Calculated properties

## TiFeO3 (space group R3c), at 5 GPa
revPBE results
remark: doubtful
DOS within ~0.2 eV of E_F: 0.356 states/eV per atom
spin polarization near E_F: -100 %